First-principles data

According to rev-vdW-DF2, Ru(cyclo[C(CHCH3)CHCHCHCH])(dmpd) adsorbed on Ru(0001) (dmpd: 2,4-dimethylpentadienyl) has a shortest Ru-Ru bond length at the adsorbate/surface interface of 2.37 angstrom, a shortest C-Ru distance (adsorbate C, surface Ru) of 2.13 angstrom, a shortest H-Ru distance (adsorbate H, surface Ru) of 1.90 angstrom, a maximum Ru-C bond length within the adsorbate of 2.32 angstrom, a maximum C–C bond distance in the adsorbate of 1.52 angstrom and a maximum C-H bond length within the adsorbate of 1.17 angstrom.